Calculated properties

formula, space group, case, theory, computed direct band gap [eV]
Cs2HgS2, Pbam, -, HSE06@PBE, 3.337
SnGeSSe, P21/m, -1.5% biaxial strain in the (001) plane, HSE06@PBE, 1.292